First-principles data

PBE predicts that NiCo2Fe3 [P4/mmm, no. 123] (ε_biax = -1.5% in the (001) plane) has a lattice parameter a of 2.823 Å, a c of 8.612 Å, a calculated density of 8.327 g/cm^3, a ⟨dNN⟩ of 2.452 Å, a shortest center-to-vertex distance in the Co coordination polyhedron of 2.446 Å and a distance from cobalt to the furthest atom in its first coordination sphere of 2.871 Å.

PET-MAD-S 1.6 (machine-learned potential) gives GeSi3 [P-4m2, no. 115] a volume per atom of 20.8 A^3/atom.

PBE+U gives Zr3MnO8 [Fmm2] a volume per atom of 11.2 A^3/atom.

PBEsol gives Sn3N4 [P31c] (remark: doubtful: the gap is so narrow that the bands may be inverted) an orientationally averaged effective hole mass (harmonic average) of 1.492 m0.